DFT results

- ordered Mg0.5Zn0.5Cl2 (No. 12), +1.6% equibiaxial strain in (100): PBE+D3(BJ) energy difference ΔE with respect to the unstrained lattice 3.061 meV atom⁻¹, average in-plane stress (tensile positive) 1.373 GPa
- ordered Sn0.25Ge0.375Si0.375 (No. 8), under uniaxial strain of +1% in the [100] direction: DFT (PBEsol) longest Ge bond length in the first coordination shell 2.629 Å, average lateral strain -0.181 %